CrB-type calcium monosilicide by PBEsol → v_t (polycrystal) 4.086 km/s, Debye temperature Θ_D from the average sound velocity 472.2 K